Calculated properties

Within HISS+SOC, a sulfur substitutional on oxygen (SO) in Ru4Cu3O12 (space group Im-3) (substituted fraction x = 1/24) is found to have a DOS within ~0.4 eV of EF of 0.054 states/eV per atom.
the W2TiVO8 (0 1 0) surface (space group Imm2) (10.1 Å thick) was studied in DFT (r2SCAN) (remark: doubtful), where its electron work function equals 4.71 eV.
Within MACE-MPA-0 (machine-learned potential), Ti2Co2Al (space group P4/mbm) is found to have a softest optical mode frequency at q = 0 (negative if unstable) of 105.7 cm⁻¹.
the Cu2CdSiS4 (1 0 0) surface (space group I-42m) (5.4 Å thick) was studied in DFT (LDA), where its E_vac − E_VBM equals 5.63 eV.
Br substituting for N in Ge2N2O (space group Cmc21) (1 in 16) was studied in DFT (r2SCAN), where its unit-cell parameter a equals 9.630 angstrom, its lattice constant b equals 5.778 angstrom, its c equals 5.175 angstrom, its doped-site bond distance d_avg, averaged over the 3 nearest neighbours equals 2.589 angstrom and its ΔV_atom/V_atom equals 4.083 %.
Within hybrid DFT (HSE06), Fr2NiH2F2 (space group Fmmm) is found to have an E_form of -1.33 eV/atom.
Within hybrid DFT (HSE06), LaPt4 (space group I4/mmm) is found to have a DOS within ~0.4 eV of EF of 0.788 states/eV per atom, a C11 of 217.6 GPa, a C12 of 154.6 GPa, a C13 of 122.4 GPa, a C33 of 198.3 GPa and a C44 of 23.83 GPa.
A cadmium substitutional on calcium (CdCa) (16-fold site) in Ca3PdZn8 (space group C2/m) (substituted fraction x = 1/9) was studied in hybrid DFT (HSE06), where its substitution energy E_sub equals 0.32 eV.
An iridium substitutional on scandium (IrSc) in Sc2C (discandium carbide) (space group P-3m1) (substituted fraction x = 1/18) was studied in DFT (LDA) (remark: doubtful: it includes the strain energy of another functional's geometry), where its substitution energy E_sub equals 0.37 eV.
Within hybrid DFT (HSE06), a (10-10) film of Nb2Co3Sn (slab thickness of about 9 Å, indexed in the ordered cell, Co atoms nearest the surface replaced with Pt) is found to have an electron work function of 4.66 eV.
the MnCo4Ge6 (0 0 1) surface (space group I-42m) (4.3 Å thick) was studied in HISS, where its DOS within ~0.2 eV of EF equals 0.202 states/eV per atom, its spin polarisation near the Fermi level equals 16.58 % and its largest atomic spin magnetic moment equals 4.677 Bohr magnetons.
Zn incorporated on the B sublattice in AlBNP (space group P3m1, trigonal) (on 1 of 9 sublattice sites) was studied in hybrid DFT (HSE06) (remark: doubtful), where its net μ_spin per cell equals 0.000 Bohr magnetons and its largest atomic spin magnetic moment equals 0.000 Bohr magnetons.
Within PBEsol+DMFT, orthorhombic potassium trifluoromanganate (space group Pnma) (remark: not the ground state) is found to have a largest local d moment surviving at long times in the paramagnet of 4.912 Bohr magnetons and a max. d-shell μ_inst of 4.920 Bohr magnetons.
A neutral antimony vacancy (VSb) (site 2 of 2) in Ca8Sb5Te (space group I-4) (supercell size: 28 atoms) was studied in r2SCAN+SOC (remark: doubtful: the average over energy may be far from the value at the Fermi level itself, and can even change the other way), where its DOS within ~0.4 eV of EF equals 0.104 states/eV per atom.
the Sn3P4 (11-20) surface (space group R-3m) (10.2 Å thick) was studied in HISS, where its E_vac − E_VBM equals 4.88 eV.
NbTa4Mo4 (space group Imm2) was studied in BEEF-vdW, where its E_form equals -0.15 eV/atom.